crystal, system, functional, remark, "Ea,app (from the gas-phase reactant) [eV]"
reaction N2H4* → 2 NH2* on Ru(0001) precovered with 1.3 dmpd per nm², "1.59 nm² cell, dmpd: 2,4-dimethylpentadienyl", rev-vdW-DF2, this method missed its lab check on clean surfaces' barriers; any barrier to entering the layer is left out, -1.13